Simulation summary

r2SCAN meta-GGA predicts that an O atom (bonded to 2 Ga and 1 Zn; 3.94 Å from the defect) at an O vacancy (charge 0; the missing O was bonded to 1 In and 2 Ga; nearest metals In at 1.2 Å, Ga at 1.6 Å, Ga at 3.2 Å, Ga at 3.3 Å and Ga at 3.4 Å) in amorphous In-Ga-Zn oxide (In:Ga:Zn = 1:4:1) (remark: such values missed their lab check; a learned potential made the glass; includes a lasting rearrangement of the glass) has a nuclear quadrupole coupling constant C_Q of ¹⁷O of -5.29 MHz and a quadrupolar asymmetry parameter η$_Q$ of 0.80.
HSE06 on r2SCAN geometries predicts that an O atom (bonded to 2 In, 1 Ga and 1 Zn; 3.27 Å from the defect) at an O vacancy (charge 0; the missing O was bonded to 2 In and 1 Ga; nearest metals In at 1.5 Å, Ga at 1.7 Å, Zn at 2.5 Å, In at 2.7 Å and Ga at 3.0 Å) in underdense amorphous InGaZnO$_4$ of density 4.75 g/cm³ (remark: such values missed their lab check; a learned potential made the glass; includes a lasting rearrangement of the glass) has a nuclear quadrupole coupling constant C_Q of ¹⁷O of 4.43 MHz.
LAK on r2SCAN geometries gives an O atom (bonded to 1 In and 2 Ga; 2.72 Å from the defect) at interstitial H (charge -1; as H on metal; nearest metals In at 1.7 Å, In at 3.0 Å, Ga at 3.1 Å, Ga at 3.3 Å and Ga at 3.6 Å) in amorphous mixed oxide of indium, gallium and zinc in the atomic proportions 2:3:1 (remark: such values missed their lab check; a learned potential made the glass; usually not the lowest form at this charge) a nuclear quadrupole coupling constant C_Q of ¹⁷O of 5.16 MHz.
r2SCAN meta-GGA gives an O atom (bonded to 2 Ga and 1 Zn; 2.56 Å from the defect) at an O vacancy with one H 2.2 Å away (charge -1; as H on metal; the missing O was bonded to 2 Ga and 1 Zn; the metals nearest to the vacant site are Ga at 1.6 Å, Ga at 1.7 Å, Zn at 2.4 Å, Ga at 3.0 Å and Ga at 3.1 Å) in amorphous Ga-Zn-O with Ga:Zn = 5:1 (remark: such values missed their lab check; a learned potential made the glass; metals trap two of the electrons; the sign means little, as η is near 1) a nuclear quadrupole coupling constant C_Q of ¹⁷O of 4.03 MHz and a quadrupolar asymmetry parameter η$_Q$ of 0.99.
r2SCAN meta-GGA gives an O atom (bonded to 1 Ga and 3 Zn at 1.93 to 2.07 Å) in amorphous Ga-Zn-O with Ga:Zn = 1:5 (undefected host, quenched structure no. 6) (remark: such values missed their lab check; a learned potential made the glass) a nuclear quadrupole coupling constant C_Q of ¹⁷O of 2.43 MHz and a quadrupolar asymmetry parameter η$_Q$ of 0.31.
HSE06 on r2SCAN geometries gives an O atom (bonded to 1 In and 2 Ga; 3.44 Å from the defect) at interstitial H (charge +1; as a hydroxyl; nearest metals In at 2.5 Å, Zn at 2.5 Å, Zn at 2.8 Å, In at 2.9 Å and In at 3.0 Å) in amorphous mixed oxide of indium, gallium and zinc in the atomic proportions 3:2:1 (remark: such values missed their lab check; a learned potential made the glass) a nuclear quadrupole coupling constant C_Q of ¹⁷O of 5.70 MHz.
r2SCAN meta-GGA gives an O atom (bonded to 3 Ga; 2.91 Å from the defect) at an O vacancy (charge +2; the missing O was bonded to 3 Ga; nearest metals Ga at 2.1 Å, Ga at 2.4 Å, Ga at 2.5 Å, In at 3.2 Å and Ga at 3.3 Å) in amorphous In-Ga-O with In:Ga = 1:2 (remark: such values missed their lab check; a learned potential made the glass) a nuclear quadrupole coupling constant C_Q of ¹⁷O of 5.18 MHz and a quadrupolar asymmetry parameter η$_Q$ of 0.73.
LAK on r2SCAN geometries predicts that an O atom (bonded to 3 In and 1 Ga; 2.93 Å from the defect) at interstitial H (charge -1; as a hydroxyl; nearest metals In at 2.5 Å, In at 2.6 Å, In at 2.7 Å, Ga at 2.8 Å and Ga at 3.1 Å) in amorphous In-Ga-O with In:Ga = 2:1 (remark: such values missed their lab check; a learned potential made the glass; metals trap two of the electrons, and in HSE06 such forms are almost never as stable as charge +1; includes a lasting rearrangement of the glass) has a nuclear quadrupole coupling constant C_Q of ¹⁷O of 2.47 MHz.
r2SCAN meta-GGA predicts that an O atom (bonded to 1 Ga and 3 Zn at 1.88 to 2.27 Å) in amorphous Ga-Zn-O with Ga:Zn = 1:1 (undefected host, quenched structure no. 5) (remark: such values missed their lab check; a learned potential made the glass) has a nuclear quadrupole coupling constant C_Q of ¹⁷O of -3.76 MHz and a quadrupolar asymmetry parameter η$_Q$ of 0.17.
r2SCAN meta-GGA gives an O atom (bonded to 1 In, 2 Ga and 1 Zn at 1.93 to 2.18 Å) in amorphous mixed oxide of indium, gallium and zinc in the atomic proportions 2:1:3 (undefected host, quenched structure no. 4) (remark: such values missed their lab check; a learned potential made the glass) a nuclear quadrupole coupling constant C_Q of ¹⁷O of -2.17 MHz and a quadrupolar asymmetry parameter η$_Q$ of 0.39.
r2SCAN meta-GGA gives an O atom (bonded to 2 In and 1 Ga at 1.95 to 2.08 Å) in amorphous In-Ga-O with In:Ga = 3:1 (undefected host, quenched structure no. 5) (remark: such values missed their lab check; a learned potential made the glass) a nuclear quadrupole coupling constant C_Q of ¹⁷O of 5.54 MHz and a quadrupolar asymmetry parameter η$_Q$ of 0.65.
HSE06 on r2SCAN geometries predicts that an O atom (bonded to 3 Ga; 2.77 Å from the defect) at interstitial H (charge -1; as H on metal; nearest metals Ga at 1.8 Å, In at 1.9 Å, Ga at 3.1 Å, Ga at 3.3 Å and Ga at 3.3 Å) in amorphous mixed oxide of indium, gallium and zinc in the atomic proportions 1:3:2 (remark: such values missed their lab check; a learned potential made the glass; usually not the lowest form at this charge; includes a lasting rearrangement of the glass) has a nuclear quadrupole coupling constant C_Q of ¹⁷O of 6.51 MHz.
HSE06 on r2SCAN geometries gives an O atom (bonded to 2 In, 1 Ga and 1 Zn; 3.61 Å from the defect) at interstitial H (charge +1; as a hydroxyl; nearest metals In at 2.6 Å, Zn at 2.7 Å, In at 2.7 Å, Ga at 2.7 Å and In at 3.0 Å) in amorphous In-Ga-Zn oxide (In:Ga:Zn = 2:1:2) (remark: such values missed their lab check; a learned potential made the glass) a nuclear quadrupole coupling constant C_Q of ¹⁷O of -3.44 MHz.
r2SCAN meta-GGA gives an O atom (bonded to 1 In, 2 Ga and 1 Zn; 3.69 Å from the defect) at an O vacancy (charge 0; the missing O was bonded to 2 Ga and 1 Zn; nearest metals Ga at 1.6 Å, Ga at 1.9 Å, Zn at 2.6 Å, Ga at 3.0 Å and Ga at 3.1 Å) in amorphous mixed oxide of indium, gallium and zinc in the atomic proportions 1:2:1 (remark: such values missed their lab check; a learned potential made the glass) a nuclear quadrupole coupling constant C_Q of ¹⁷O of 1.33 MHz and a quadrupolar asymmetry parameter η$_Q$ of 0.46.
LAK on r2SCAN geometries predicts that an O atom (bonded to 2 In and 1 Ga; 2.44 Å from the defect) at an O vacancy (charge +2; the missing O was bonded to 1 In and 2 Ga; nearest metals In at 1.9 Å, Ga at 2.0 Å, Ga at 2.6 Å, Ga at 2.7 Å and In at 3.3 Å) in amorphous In-Ga-O with In:Ga = 1:5 (remark: such values missed their lab check; a learned potential made the glass; includes a lasting rearrangement of the glass) has a nuclear quadrupole coupling constant C_Q of ¹⁷O of 3.95 MHz.
r2SCAN meta-GGA gives an O atom (bonded to 1 In, 1 Ga and 1 Zn at 1.80 to 2.09 Å) in amorphous mixed oxide of indium, gallium and zinc in the atomic proportions 1:1:4 (undefected host, quenched structure no. 5) (remark: such values missed their lab check; a learned potential made the glass) a nuclear quadrupole coupling constant C_Q of ¹⁷O of 3.50 MHz and a quadrupolar asymmetry parameter η$_Q$ of 0.85.
LAK on r2SCAN geometries gives an O atom (bonded to 4 In; 2.43 Å from the defect) at interstitial H (charge +1; as a hydroxyl; nearest metals Zn at 2.5 Å, In at 2.6 Å, In at 2.6 Å, Zn at 2.7 Å and In at 2.8 Å) in amorphous In-Zn oxide (In:Zn = 2:1) (remark: such values missed their lab check; a learned potential made the glass; the sign means little, as η is near 1) a nuclear quadrupole coupling constant C_Q of ¹⁷O of 1.51 MHz.
LAK on r2SCAN geometries predicts that an O atom (neighbours Zn at 1.95 Å (which has 4 O), In at 2.10 Å (5 O), In at 2.20 Å (5 O), In at 2.37 Å (6 O); 1.8 Å from the defect) at an O vacancy (charge +2; the missing O was bonded to 2 In and 2 Zn; nearest metals Zn at 1.8 Å, Zn at 2.0 Å, In at 2.4 Å, In at 2.4 Å and Ga at 3.1 Å) in amorphous mixed oxide of indium, gallium and zinc in the atomic proportions 5:1:3 (remark: such values missed their lab check; a learned potential made the glass; includes a lasting rearrangement of the glass; the sign means little, as η is near 1) has a nuclear quadrupole coupling constant C_Q of ¹⁷O of 1.32 MHz and a quadrupolar asymmetry parameter η$_Q$ of 0.96.
r2SCAN meta-GGA gives an O atom (bonded to 3 In; 3.46 Å from the defect) at interstitial H (charge -1; as H on metal; nearest metals Zn at 1.6 Å, In at 1.9 Å, Ga at 2.5 Å, Ga at 3.0 Å and Ga at 3.4 Å) in amorphous mixed oxide of indium, gallium and zinc in the atomic proportions 1:1:2 (remark: such values missed their lab check; a learned potential made the glass; usually not the lowest form at this charge; includes a lasting rearrangement of the glass) a nuclear quadrupole coupling constant C_Q of ¹⁷O of 5.20 MHz and a quadrupolar asymmetry parameter η$_Q$ of 0.39.
r2SCAN meta-GGA predicts that an O atom (bonded to 1 Ga and 3 Zn; 2.82 Å from the defect) (the lower in coupling of 2 such) at an O vacancy (charge 0; the missing O was bonded to 4 Zn; nearest metals Zn at 1.5 Å, Zn at 1.6 Å, Zn at 1.9 Å, Zn at 2.2 Å and Zn at 3.1 Å) in amorphous Ga-Zn-O with Ga:Zn = 1:2 (remark: such values missed their lab check; a learned potential made the glass) has a nuclear quadrupole coupling constant C_Q of ¹⁷O of -3.29 MHz and a quadrupolar asymmetry parameter η$_Q$ of 0.84.
r2SCAN meta-GGA predicts that an O atom (bonded to 1 In, 1 Ga and 2 Zn at 1.90 to 2.20 Å) in amorphous mixed oxide of indium, gallium and zinc in the atomic proportions 3:1:1 (undefected host, quenched structure no. 5) (remark: such values missed their lab check; a learned potential made the glass) has a nuclear quadrupole coupling constant C_Q of ¹⁷O of -1.46 MHz and a quadrupolar asymmetry parameter η$_Q$ of 0.88.
r2SCAN meta-GGA predicts that an O atom (bonded to 1 In and 3 Zn; 2.93 Å from the defect) at interstitial H (charge -1; as a hydroxyl; nearest metals Zn at 2.7 Å, In at 2.7 Å, Zn at 2.8 Å, Zn at 3.1 Å and Zn at 3.1 Å) in amorphous In-Zn-O with In:Zn = 1:2 (remark: such values missed their lab check; a learned potential made the glass; it may ionize in a larger cell; metals trap two of the electrons, and in HSE06 such forms are almost never as stable as charge +1; includes a lasting rearrangement of the glass) has a nuclear quadrupole coupling constant C_Q of ¹⁷O of 2.00 MHz and a quadrupolar asymmetry parameter η$_Q$ of 0.23.